Formula & Symmetry & Theory & L* & a* coordinate in CIELAB color space & CIELAB b* (+ yellow, − blue) & Chroma C* \\
\hline
La2PtTe & R3m, #160 & r2SCAN+rVV10 & 58 & -6 & -12 & 14 \\
AgIn11Sr & C2/m, #12 & r²SCAN & 93 & 0.00 & -1 & 1 \\
CMnSr & P4/nmm, #129 & r2SCAN+rVV10 & 69 & 5 & 18 & 18 \\
Au4NbZn & P4/mmm, #123 & r²SCAN & 79 & 2 & 2 & 3 \\
C4Sc2Ta3 & C2/m, #12 & r²SCAN & 72 & 1 & 6 & 6 \\
Ga4NbTi2 & I4/mmm, #139 & r²SCAN & 76 & -5 & 3 & 6 \\
Ni4ScSi & Cmmm, #65 & r²SCAN & 80 & 2 & 5 & 6 \\
FeNi7 & Fm-3m & r²SCAN & 86 & 0.00 & 4 & 4 \\
Ni4ScTi3 & R-3m, #166 & r²SCAN & 72 & 1 & -3 & 4 \\
Nb3Ni2Si & Fd-3m, #227 & r²SCAN & 79 & 1 & 0.00 & 1 \\
MnNiPd2 & P4/mmm, #123 & r²SCAN & 80 & -3 & -3 & 4 \\
Ge3Pt6Sr2 & P-62m, #189 & r²SCAN & 76 & 0.00 & 1 & 1 \\
P5Sc6Se & C2/m, #12 & r²SCAN & 69 & -2 & 1 & 2 \\
Hg2InLi8 & R-3m, #166 & r²SCAN & 93 & -12 & 34 & 36 \\
Y4SnTe2Se & P2/m & r2SCAN+rVV10 & 63 & -2 & 1 & 2 \\
Ge3Pd2Sc & I4/mmm, #139 & r²SCAN & 82 & -1 & 5 & 5 \\